Computed values

Bi2Mg4O9 [P-3c1], at 300 K | r2SCAN | phonon thermal conductivity 8.0 W/m-K | isotopically pure lattice thermal conductivity 8.1 W/m-K | polycrystalline lattice thermal conductivity (100 nm grain size) 4.2 W/m-K | lattice thermal diffusivity 2.9 mm²/s | C_V/V 2.76 MJ/(m³ K) | heat-capacity-weighted anharmonic linewidth (% of frequency) 1.3
huntite-type erbium aluminium borate, at 300 K | r2SCAN | lattice contribution to the thermal conductivity parallel to a 9.5 W/m-K | LTC along the b-axis 9.5 W/m-K | κ_L along c 9.8 W/m-K
Ni5(SeO3)4Br2 [P-1, no. 2], at 600 K | r²SCAN+U | phonon thermal conductivity 1.3 W/m-K | isotopically pure lattice thermal conductivity 1.3 W/m-K | polycrystalline lattice thermal conductivity (100 nm grain size) 1.1 W/m-K | lattice thermal diffusivity 0.51 mm²/s | C_V/V 2.61 MJ/(m³ K) | heat-capacity-weighted anharmonic linewidth (% of frequency) 5.9
GaRuSbO6 [P42nm, no. 102], at 300 K | r2SCAN | phonon thermal conductivity 29 W/m-K | isotopically pure lattice thermal conductivity 30 W/m-K | polycrystalline lattice thermal conductivity (100 nm grain size) 15 W/m-K | lattice thermal diffusivity 10 mm²/s | C_V/V 2.78 MJ/(m³ K) | heat-capacity-weighted anharmonic linewidth (% of frequency) 0.80
ThOS (thorium oxide sulfide) [P4/nmm, no. 129], at 600 K | r2SCAN | lattice contribution to the thermal conductivity parallel to a 5.7 W/m-K | LTC along the b-axis 5.7 W/m-K | κ_L along c 3.3 W/m-K
MgTi2O5 [C2/c], at 600 K | r2SCAN | phonon thermal conductivity 4.0 W/m-K | isotopically pure lattice thermal conductivity 4.0 W/m-K | polycrystalline lattice thermal conductivity (100 nm grain size) 3.5 W/m-K | lattice thermal diffusivity 1.1 mm²/s | C_V/V 3.61 MJ/(m³ K) | heat-capacity-weighted anharmonic linewidth (% of frequency) 5.8
YCrSeO6 [P-31c, no. 163], at 300 K | r²SCAN+U | phonon thermal conductivity 13 W/m-K | isotopically pure lattice thermal conductivity 13 W/m-K | polycrystalline lattice thermal conductivity (100 nm grain size) 8.3 W/m-K | lattice thermal diffusivity 4.9 mm²/s | C_V/V 2.58 MJ/(m³ K) | heat-capacity-weighted anharmonic linewidth (% of frequency) 0.82
CaNbSbO6 [P-31c], at 300 K | r2SCAN | lattice contribution to the thermal conductivity parallel to a 7.6 W/m-K | LTC along the b-axis 7.6 W/m-K | κ_L along c 3.7 W/m-K
La2SiO4(CO3) [P-1, no. 2], at 600 K | r2SCAN | phonon thermal conductivity 1.4 W/m-K | isotopically pure lattice thermal conductivity 1.4 W/m-K | polycrystalline lattice thermal conductivity (100 nm grain size) 1.3 W/m-K | lattice thermal diffusivity 0.50 mm²/s | C_V/V 2.79 MJ/(m³ K) | heat-capacity-weighted anharmonic linewidth (% of frequency) 5.0
ZrSi2O6 [C2/c], at 300 K | r2SCAN | lattice contribution to the thermal conductivity parallel to a 8.3 W/m-K | LTC along the b-axis 8.2 W/m-K | κ_L along c 12 W/m-K
Ba2AgAlS4 [P21/c, no. 14], at 300 K | r²SCAN+rVV10 | lattice contribution to the thermal conductivity parallel to a 0.94 W/m-K | LTC along the b-axis 0.65 W/m-K | κ_L along c 0.87 W/m-K
CaHBr (calcium hydride bromide) [P4/nmm, no. 129], at 300 K | r²SCAN+rVV10 | lattice contribution to the thermal conductivity parallel to a 5.4 W/m-K | LTC along the b-axis 5.4 W/m-K | κ_L along c 1.8 W/m-K
Ba2OTe [Cmcm, no. 63], at 300 K | r²SCAN+rVV10 | phonon thermal conductivity 1.5 W/m-K | isotopically pure lattice thermal conductivity 1.5 W/m-K | polycrystalline lattice thermal conductivity (100 nm grain size) 1.2 W/m-K | lattice thermal diffusivity 1.2 mm²/s | C_V/V 1.19 MJ/(m³ K) | heat-capacity-weighted anharmonic linewidth (% of frequency) 3.6
Tl3Ca2USe6 [C2/m], at 300 K | r²SCAN+rVV10 | lattice contribution to the thermal conductivity parallel to a 0.97 W/m-K | LTC along the b-axis 0.93 W/m-K | κ_L along c 0.83 W/m-K
NbS (niobium(II) sulfide) [P-6m2, no. 187], at 600 K | r2SCAN (remark: metallic, and in good metals electrons carry most of the heat; by r2SCAN, their part is 40 W/(m K) at 300 K; the lattice part leaves out scattering by electrons, so may be too high) | lattice contribution to the thermal conductivity parallel to a 11 W/m-K | LTC along the b-axis 11 W/m-K | κ_L along c 16 W/m-K
SrBiCuOSe2 [P21/m], at 300 K | r2SCAN | phonon thermal conductivity 1.0 W/m-K | isotopically pure lattice thermal conductivity 1.0 W/m-K | polycrystalline lattice thermal conductivity (100 nm grain size) 0.84 W/m-K | lattice thermal diffusivity 0.57 mm²/s | C_V/V 1.77 MJ/(m³ K) | heat-capacity-weighted anharmonic linewidth (% of frequency) 7.1
Cu2In2SeS3 [C2], at 300 K | r2SCAN | lattice contribution to the thermal conductivity parallel to a 7.5 W/m-K | LTC along the b-axis 6.2 W/m-K | κ_L along c 6.9 W/m-K
Ga2TeSe4 [I4/m, no. 87], at 300 K | r²SCAN+rVV10 | lattice contribution to the thermal conductivity parallel to a 3.8 W/m-K | LTC along the b-axis 3.8 W/m-K | κ_L along c 6.5 W/m-K
Bi2In2Te5 [P-3m1, no. 164], at 300 K | r²SCAN+rVV10 | phonon thermal conductivity 0.56 W/m-K | isotopically pure lattice thermal conductivity 0.56 W/m-K | polycrystalline lattice thermal conductivity (100 nm grain size) 0.52 W/m-K | lattice thermal diffusivity 0.44 mm²/s | C_V/V 1.26 MJ/(m³ K) | heat-capacity-weighted anharmonic linewidth (% of frequency) 3.8
Sr6Ni5O15 [R32, no. 155], at 300 K | r²SCAN+U | lattice contribution to the thermal conductivity parallel to a 1.8 W/m-K | LTC along the b-axis 1.8 W/m-K | κ_L along c 3.1 W/m-K
Sr3CoON2 [P4/mmm, no. 123], at 600 K | r2SCAN | phonon thermal conductivity 2.7 W/m-K | isotopically pure lattice thermal conductivity 2.7 W/m-K | polycrystalline lattice thermal conductivity (100 nm grain size) 2.2 W/m-K | lattice thermal diffusivity 1.2 mm²/s | C_V/V 2.19 MJ/(m³ K) | heat-capacity-weighted anharmonic linewidth (% of frequency) 7.2
zinc-blende GaSb [F-43m], at 600 K | r²SCAN+rVV10 | phonon thermal conductivity 15 W/m-K | isotopically pure lattice thermal conductivity 16 W/m-K | polycrystalline lattice thermal conductivity (100 nm grain size) 6.7 W/m-K | lattice thermal diffusivity 11 mm²/s | C_V/V 1.44 MJ/(m³ K) | heat-capacity-weighted anharmonic linewidth (% of frequency) 1.2
MnPdO4 [C2/m, no. 12], at 300 K | r²SCAN+U+rVV10 | lattice contribution to the thermal conductivity parallel to a 44 W/m-K | LTC along the b-axis 200 W/m-K | κ_L along c 150 W/m-K
Sr2NbWN5 [Cmc21, no. 36], at 300 K | r2SCAN | phonon thermal conductivity 4.4 W/m-K | isotopically pure lattice thermal conductivity 4.4 W/m-K | polycrystalline lattice thermal conductivity (100 nm grain size) 3.4 W/m-K | lattice thermal diffusivity 2.1 mm²/s | C_V/V 2.11 MJ/(m³ K) | heat-capacity-weighted anharmonic linewidth (% of frequency) 2.1
CuMg(SO4)2 [P21/c, no. 14], at 600 K | r2SCAN | lattice contribution to the thermal conductivity parallel to a 2.1 W/m-K | LTC along the b-axis 2.5 W/m-K | κ_L along c 2.4 W/m-K
BeCdSi2P4 [I-4], at 600 K | r2SCAN | lattice contribution to the thermal conductivity parallel to a 9.0 W/m-K | LTC along the b-axis 9.0 W/m-K | κ_L along c 8.5 W/m-K
Hf(AsO4)F [C2/m, no. 12], at 300 K | r2SCAN | lattice contribution to the thermal conductivity parallel to a 5.0 W/m-K | LTC along the b-axis 4.6 W/m-K | κ_L along c 4.4 W/m-K
Ca2SeS [P4/mmm], at 600 K | r2SCAN | phonon thermal conductivity 5.7 W/m-K | isotopically pure lattice thermal conductivity 5.8 W/m-K | polycrystalline lattice thermal conductivity (100 nm grain size) 3.9 W/m-K | lattice thermal diffusivity 3.5 mm²/s | C_V/V 1.65 MJ/(m³ K) | heat-capacity-weighted anharmonic linewidth (% of frequency) 2.8
LaYO2Se [P21/m, no. 11], at 300 K | r2SCAN | lattice contribution to the thermal conductivity parallel to a 3.6 W/m-K | LTC along the b-axis 8.5 W/m-K | κ_L along c 5.2 W/m-K
CoGaTeO6 [P42nm, no. 102], at 600 K | r²SCAN+U | lattice contribution to the thermal conductivity parallel to a 12 W/m-K | LTC along the b-axis 12 W/m-K | κ_L along c 15 W/m-K
ScO2 (scandium dioxide) [C2/m, no. 12], at 600 K | r2SCAN | phonon thermal conductivity 11 W/m-K | isotopically pure lattice thermal conductivity 11 W/m-K | polycrystalline lattice thermal conductivity (100 nm grain size) 8.9 W/m-K | lattice thermal diffusivity 3.0 mm²/s | C_V/V 3.60 MJ/(m³ K) | heat-capacity-weighted anharmonic linewidth (% of frequency) 2.1
hexagonal LaBr3 [P63/m], at 300 K | r²SCAN+rVV10 | lattice contribution to the thermal conductivity parallel to a 1.3 W/m-K | LTC along the b-axis 1.3 W/m-K | κ_L along c 2.6 W/m-K